Computed values

At the r2SCAN+U shifted to the HSE06 gap level, PbCoPaO5 in C2/c shows a refractive index at 589 nm at 17° to the c axis of 2.18, a principal refractive index at 589 nm (40° from a) of 2.30 and a b-axis refractive index at 589 nm of 2.31.

At the r2SCAN shifted to the HSE06 gap level, YCmS₃ in Cmcm shows a n (E ∥ a, λ = 589 nm) of 2.86, a b-axis refractive index at 589 nm of 2.77 and a refractive index along the c axis at 589 nm of 2.72.

According to r2SCAN shifted to the HSE06 gap, Eu₂PdH₄ in Pnma has a n (E ∥ a, λ = 589 nm) of 3.76, a b-axis refractive index at 589 nm of 3.85 and a refractive index along the c axis at 589 nm of 3.61.

At the r2SCAN shifted to the HSE06 gap level, AgPN2 in I-42d shows a real part of the refractive index at 589 nm with the electric field perpendicular to c of 2.32 and a refractive index along the c axis at 589 nm of 2.27.

At the r2SCAN shifted to the HSE06 gap level, Rb₂(O₂)F₂ in P2₁/c shows a b-axis refractive index at 589 nm of 1.36, an index of refraction for 589 nm light polarized perpendicular to the bc-plane of 1.37 and a refractive index along the c axis at 589 nm of 1.44.

According to r2SCAN shifted to the HSE06 gap + spin-orbit coupling, Fr4US5 in I4 has a real part of the refractive index at 589 nm with the electric field perpendicular to c of 2.44 and a refractive index along the c axis at 589 nm of 2.22.

According to r2SCAN+rVV10 shifted to the HSE06 gap, C₉H₉NO₃ in P1̄ has a refractive index at 589 nm for light polarized at 39° to b of 1.52, a principal refractive index at 589 nm (45° from a) of 1.92 and a refractive index at 589 nm at 52° to the c axis of 3.28.

According to r2SCAN shifted to the HSE06 gap, SrSbO₂Cl in Cmcm has a n (E ∥ a, λ = 589 nm) of 2.02, a b-axis refractive index at 589 nm of 1.95 and a refractive index along the c axis at 589 nm of 2.06.

At the r2SCAN shifted to the HSE06 gap level, YRhO3 in C2/c shows a refractive index at 589 nm at 12° to the c axis of 2.81, a b-axis refractive index at 589 nm of 2.86 and a principal refractive index at 589 nm (32° from a) of 2.90.

According to r2SCAN shifted to the HSE06 gap, HfTiO₄ in P2₁2₁2 has a n (E ∥ a, λ = 589 nm) of 2.32, a b-axis refractive index at 589 nm of 2.31 and a refractive index along the c axis at 589 nm of 2.22. Experiment gives HfTiO4 (orthorhombic, Pbcn) a refractive index of 2.08 (film, at 550 nm, as deposited, XPS Hf:Ti 0.48:0.52).

At the r2SCAN+U shifted to the HSE06 gap level, NiScF₅ in C2/c shows a refractive index along the c axis at 589 nm of 1.51, a b-axis refractive index at 589 nm of 1.53 and an index of refraction for 589 nm light polarized perpendicular to the bc-plane of 1.57.

According to r2SCAN+rVV10 shifted to the HSE06 gap, CsBaVS4 in Pnma has a n (E ∥ a, λ = 589 nm) of 2.52, a b-axis refractive index at 589 nm of 2.60 and a refractive index along the c axis at 589 nm of 2.51.

According to r2SCAN shifted to the HSE06 gap, Sr₂CaF₇ in C2/m has a refractive index at 589 nm at 34° to the c axis of 1.30, a principal refractive index at 589 nm (36° from a) of 1.73 and a b-axis refractive index at 589 nm of 2.02.

At the r2SCAN shifted to the HSE06 gap level, Li₂TbSbS₄ in P2/m shows a refractive index n for 589 nm light polarised nearly normal to the b–c plane of 2.92, a b-axis refractive index at 589 nm of 3.19 and a refractive index at 589 nm at 7° to the c axis of 3.21.

At the r2SCAN shifted to the HSE06 gap level, Nd₃IrO₇ in P2₁/c shows a b-axis refractive index at 589 nm of 2.42, a refractive index at 589 nm at 35° to the c axis of 2.52 and a principal refractive index at 589 nm (14° from a) of 2.57.

According to r2SCAN shifted to the HSE06 gap, RaZr(PO₄)₂ in C2/m has a b-axis refractive index at 589 nm of 1.67, a principal refractive index at 589 nm (38° from a) of 1.68 and a refractive index at 589 nm at 41° to the c axis of 1.71.